amorphous SiO2 with 4.1 OH per nm², reaction O-H* + HfCp(NMe2)3 → O-Hf(C5H5)(NMe2)2* + HNMe2 (HfCp(NMe2)3 = (cyclopentadienyl)tris(dimethylamido)hafnium) at a full inhibitor layer of 2,2,6,6-tetramethyl-3,5-heptanedione (enol) (bound by Hthd + OH* → C11H19O2* + H2O; 1.4 per nm²), less one molecule per cell,, 1.45 nm² cell; HSE06-D3(BJ)//r2SCAN+rVV10 (remark: not checked against measurements; from a constrained structure, not a true saddle; one patch of a glass that a learned potential made; the slab has a lower form); transition-state energy (relative to the separated reactants): -1.07 eV; shift of the transition-state energy by the inhibitor (inhibited less uninhibited surface, each at its best site): 0.60 eV
bare W(110), reaction C6H6N* + H2 → aniline + H* at a full inhibitor layer of aniline (bound by aniline → C6H6N* + ½ H2; 2.0 per nm²), 1.48 nm² cell; rev-vdW-DF2//r2SCAN+rVV10 (remark: r2SCAN+rVV10 missed its lab check on layers' densities and losses; a barrierless path may exist; the saddle covers only part of the step); transition-state energy (relative to the separated reactants): -0.04 eV; largest barrier from a minimum on the path itself: 1.14 eV
clean Ru(0001), reaction Hf(NMe2)4 → C8H23HfN4* + H* (by C-H scission; Hf(NMe2)4 = tetrakis(dimethylamido)hafnium) at a full inhibitor layer of bis(dimethylamino)dimethylsilane (bound by SiMe2(NMe2)2 → SiC6H17N2* + ½ H2; 1.9 per nm²), less one molecule per cell,, in-plane cell area 1.57 nm²; rev-vdW-DF2//r2SCAN+rVV10 (remark: not checked against measurements; an unconfirmed saddle); transition-state energy (relative to the separated reactants): -0.27 eV; activation barrier (from the adsorbed state): 0.74 eV; shift of the transition-state energy by the inhibitor (inhibited less uninhibited surface, each at its best site): 2.57 eV
amorphous HfO2 with 6.7 OH/nm², reaction HfCl4 → HfCl3* + Cl* at a full inhibitor layer of trimethoxy(propyl)silane (bound by Si(nPr)(OMe)3 + H* → SiC5H13O2* + CH4O; 2.5 per nm²), less one molecule per cell,, in-plane cell area 1.19 nm²; rev-vdW-DF2//r2SCAN+rVV10 (remark: not checked against measurements; from a constrained structure, not a true saddle; one patch of a glass that a learned potential made); transition-state energy (relative to the separated reactants): -0.78 eV; activation barrier (from the adsorbed state): 0.69 eV; shift of the transition-state energy by the inhibitor (inhibited less uninhibited surface, each at its best site): 0.98 eV
amorphous Si3N4 with 4.3 NH2 and 4.3 NH per 100 Å² of surface, reaction N-H* + MoCl5 → N-MoCl4* + HCl at a full inhibitor layer of acetylacetone (enol) (bound by Hacac + NH2* → C5H7O2* + NH3; 3.4 per nm²), less one molecule per cell,, in-plane cell area 1.16 nm²; HSE06-D3(BJ)//r2SCAN+rVV10 (remark: not checked against measurements; from a constrained structure, not a true saddle; its edge-sharing tetrahedra may be unusually reactive; one patch of a glass that a learned potential made; the slab has a lower form; the true top may be higher); transition-state energy (relative to the separated reactants): 0.12 eV; activation barrier (from the adsorbed state): 1.53 eV; shift of the transition-state energy by the inhibitor (inhibited less uninhibited surface, each at its best site): 1.39 eV